When the (10$\bar{1}$) surface of Y$_{3}$AgGa$_{3}$ [C2/m, monoclinic] is calculated with DFT-r2SCAN, the surface energy is 1.22 J/m2.